First-principles data

BiGaSO6 (space group P312)
functional: HLE17
hole effective mass (harmonic mean over directions): 0.726 mₑ

ordered CdS0.75Te0.25 (space group #115)
functional: PBEsol
remark: doubtful
hole effective mass (harmonic mean over directions): 0.205 mₑ

AlGaIn2Sb3P (space group #8)
functional: HSE06
hole effective mass (harmonic mean over directions): 0.120 mₑ

Al2GaP2As (space group #119)
functional: PBEsol
hole effective mass (harmonic mean over directions): 0.257 mₑ
isotropic shear modulus μ (Hill approximation): 45.40 GPa
Hill Young's modulus EH: 114.8 GPa
elastic modulus C11: 150.8 GPa
elastic modulus C12: 31.90 GPa

Cd2HgBe2S5 (space group R3m)
functional: r2SCAN
hole effective mass (harmonic mean over directions): 0.619 mₑ

CuZnBa4O6 (space group #12)
functional: r2SCAN
remark: doubtful
hole effective mass (harmonic mean over directions): 2.155 mₑ

SnGeSi4 (space group #44)
functional: PBEsol
remark: doubtful: the gap is so narrow that the bands may be inverted
hole effective mass (harmonic mean over directions): 0.153 mₑ

LaRb3Cl6 (space group #148)
functional: r2SCAN
remark: doubtful
hole effective mass (harmonic mean over directions): 5.251 mₑ

Al2InLi3Te6 (space group #82)
functional: PBEsol
hole effective mass (harmonic mean over directions): 0.423 mₑ
isotropic shear modulus μ (Hill approximation): 11.71 GPa
Hill Young's modulus EH: 30.89 GPa
elastic modulus C11: 38.58 GPa
elastic modulus C12: 20.05 GPa

Mg6S2Te3Se (space group Cm)
functional: LDA
hole effective mass (harmonic mean over directions): 0.423 mₑ

MgCu2SiSeTe3 (space group #8)
functional: PBEsol
hole effective mass (harmonic mean over directions): 0.245 mₑ
isotropic shear modulus μ (Hill approximation): 21.53 GPa
Hill Young's modulus EH: 57.35 GPa
Poisson's ratio (Voigt–Reuss–Hill average): 0.332
polycrystalline longitudinal sound velocity: 4.063 km s⁻¹

LaAcNa2Se4 (space group #10)
functional: r2SCAN
hole effective mass (harmonic mean over directions): 1.313 mₑ

AgBa2LiP2 (space group #187)
functional: LDA
hole effective mass (harmonic mean over directions): 0.147 mₑ

MgZn2F6 (space group P-31m)
functional: vdW-DF-cx
hole effective mass (harmonic mean over directions): 2.121 mₑ
isotropic shear modulus μ (Hill approximation): 40.22 GPa
Hill Young's modulus EH: 106.0 GPa
elastic modulus C11: 152.5 GPa
elastic modulus C12: 79.04 GPa

Cd4STe3 (space group Pmn21)
functional: r2SCAN
hole effective mass (harmonic mean over directions): 0.290 mₑ
max. Γ phonon freq. (computed cell): 257.1 cm-1

Te2As2S (space group #166)
functional: TASK
hole effective mass (harmonic mean over directions): 0.311 mₑ

SrBa3Ge2S8 (space group #6)
functional: SG4
hole effective mass (harmonic mean over directions): 0.562 mₑ

InRb2Br5 (space group #123)
functional: optB88-vdW
remark: doubtful
hole effective mass (harmonic mean over directions): 1.098 mₑ

BaPbF4 (space group P4/mmm)
functional: r2SCAN
hole effective mass (harmonic mean over directions): 2.592 mₑ

ordered Ga0.4In0.6N (space group #160)
functional: r2SCAN
hole effective mass (harmonic mean over directions): 0.144 mₑ

B1 muriate of potash, on the lattice of TlCl
functional: WC
hole effective mass (harmonic mean over directions): 1.707 mₑ

Sn2PtSe3S3 (space group P1)
functional: r2SCAN
hole effective mass (harmonic mean over directions): 0.496 mₑ

Al7PSb6 (space group #119)
functional: r2SCAN
hole effective mass (harmonic mean over directions): 0.224 mₑ

In2SSe2 (space group #44)
functional: LDA
remark: doubtful
hole effective mass (harmonic mean over directions): 0.269 mₑ